Computed values

Formula & Symmetry & Case & Theory & net magnetic moment μ [Bohr magnetons per atom] & experiment \\
\hline
MnNiP & #62 & - & LDA & 0.76 & - \\
Fe2CoPt2Mn3 & #12 & - & PBE & 2.21 & - \\
MnFeCo2 & #71 & (010) surface plane, 8.1 Å slab & PBEsol & 2.37 & - \\
CdCoO2 & R-3m & (10-10) surface, 4.4 Å film & PBEsol & 0.60 & - \\
Co & Fm-3m & - & AM05 & 1.64 & saturation moment per atom 1.7 μB (fcc, bulk phase value) \\
MnO & - & (001) film, about 11 Å thick, with Cu for the outermost Mn & PBE & 1.31 & - \\
wurtz-stannite Cu2MnSiS4 & - & - & PBE & 0.62 & - \\
CuAl2-type CrSb2 & #140 & (101) surface plane, 4.3 Å slab & r²SCAN & 1.30 & - \\